RbKAuBr₄ (Pmmm) by r²SCAN => ΔEf -1.34 eV atom⁻¹
AlVSe₄ (P2/m) by optB88-vdW => mean density of states in a window of roughly ±0.2 eV centred on EF 0.480 states/eV per atom, spin polarization around the Fermi energy 42.11 %, maximum local spin moment 0.567 Bohr magnetons
FeCoPb (P6₃/mmc) by PBEsol+DMFT => largest local d moment surviving at long times in the paramagnet 2.502 Bohr magnetons, max. d-shell μ_inst 2.695 Bohr magnetons
Ba₂IrO₄ (I4/mmm), keeping the Sr₂IrO₄ lattice by BEEF-vdW => mean density of states in a window of roughly ±0.2 eV centred on EF 0.513 states/eV per atom